Computed values

Sc3RhZn2 (space group Cmmm, No. 65), neutral V_Zn / r2SCAN with the RPA's correction / RPA-corrected zinc vacancy formation energy 1.68 eV
Ti2ZnN (space group Cmcm, No. 63), neutral V_Zn / r2SCAN with the RPA's correction / RPA-corrected zinc vacancy formation energy 2.19 eV